Simulation summary

Crystal	Space group	Functional	Valence-band separation Ev1 − Ev2 [eV]
magnesium metavanadate (MgV2O6)	P21, monoclinic	DFT (r2SCAN)	0.17
V2KRb2CsO7	C2/m, monoclinic	DFT (r2SCAN)	0.06